Cd2Se2Te3Zn3 (Cm) was studied in PBEsol+D3(BJ), where its calculated widest gap in the density of states around E_F equals 0.727 eV and its calculated energy gap between occupied and unoccupied states equals 0.727 eV.

A (100) slab of MoRh2 (Pnma) (t_film = 7.1 Å) was studied in BEEF-vdW, where its calculated E_g equals 0.00 eV. In the lab, bulk MoRh2 (ε, hexagonal, P63/mmc) shows a band gap of 0 eV (a metal, no gap).